{"compound": "AlGa2InSbAs3", "space_group": "Amm2", "method": "HSE06", "electron effective mass m* [m₀]": 0.06}
{"compound": "InBa2AsO6", "space_group": "Fm-3m", "method": "HSE06", "remark": "doubtful", "hole effective mass mh* harmonically averaged over directions [m₀]": 1.164}